Simulation summary

Within r²SCAN+rVV10, rhombohedral KSrCaYTe4 (R3m) is found to have a formation energy from the elements of -1.74 eV/atom.

Within DFT-r2SCAN, orthorhombic Zr5Pt2In4 (Cmmm) is found to have a formation energy from the elements of -0.64 eV/atom.

orthorhombic Li3SbTe3 (Pna21) was studied in r²SCAN+D4, where its formation energy from the elements equals -0.76 eV/atom.

Within r²SCAN+rVV10, rhombohedral Bi13Te12Se4Cl8 (R-3m) is found to have a formation energy from the elements of -0.57 eV/atom.

Within r²SCAN+U, K2NiF4-type Sr2CrO4 is found to have a formation energy from the elements of -2.79 eV/atom.

Within r²SCAN+U+rVV10, triclinic Cu11O12 (P-1) is found to have a formation energy from the elements of -0.73 eV/atom.

Within HSE06+D3, KGeP (R3m) is found to have a formation energy from the elements of -0.38 eV/atom.

Within r²SCAN+rVV10, HfSn2F8 (C2/m) is found to have a formation energy from the elements of -3.16 eV/atom.

Within r²SCANh, triclinic LiNb8O16 (P-1) is found to have a formation energy from the elements of -2.73 eV/atom.

orthorhombic CuBS2 (Pna21) was studied in r²SCAN+rVV10, where its formation energy from the elements equals -0.46 eV/atom.

rhombohedral RbZr4O2N3 (R3m) was studied in DFT-r2SCAN, where its formation energy from the elements equals -2.22 eV/atom.

cubic LiZrIrSi (F-43m) was studied in DFT-PBEsol, where its formation energy from the elements equals -0.84 eV/atom.